First-principles data

Crystal & Space group & System & Theory & Remark & Result \\
\hline
dissociative (e,2e) reaction of gas-phase BiH$_3$ leading to neutral BiH$_2$ and the H⁺ ion & - & - & PBE0-D3(BJ)//ωB97X-D3(BJ) & not checked against measurements & thermochemical reaction threshold ΔE(0 K) 16.06 eV \\
amorphous In-Ga-Zn oxide (In:Ga:Zn = 2:1:1) & - & O atom (bonded to 2 In and 1 Ga; 2.39 Å from the defect) at interstitial H (charge +1; as a hydroxyl; nearest metals In at 2.6 Å, In at 2.7 Å, In at 2.7 Å, Zn at 2.8 Å and Ga at 3.2 Å) & r2SCAN & such values missed their lab check; a learned potential made the glass & C_Q (e²qQ/h) of ¹⁷O 4.30 MHz; electric-field-gradient (EFG) asymmetry η 0.20 \\
rock salt GaN with Zn on 4.17% of the cation sites and Si on 4.17% of the cation sites & - & stress-free, one quasi-random Ga44Zn2Si2N48 cell & r2SCAN+rVV10 & - & volume/cation 18.56 Å³ \\
tetragonal Ni$_2$BaAs$_2$ & I4/mmm & r2SCAN-relaxed structure & r2SCAN + Boltzmann transport with a constant mean free path & this method missed its lab check; a component's sign depends on the scattering that is assumed; the bands' parts of the mean Hall coefficient nearly cancel, so unequal scattering could change even its sign; so anisotropic that a polycrystal's value can lie far from the mean & low-field Hall coefficient R$_0$ for H ∥ a at T = 295 K -0.884 ×10⁻¹⁰ m³/C; initial slope dρ_H/dB of the ordinary Hall resistivity at 295 K for B ∥ c (negative if electron-like) 0.485 ×10⁻¹⁰ m³/C; directional mean of the ordinary Hall coefficient for ω$_{cτ}$ ≪ 1 at 295 K (R$_H$ < 0 for electrons) -0.428 ×10⁻¹⁰ m³/C \\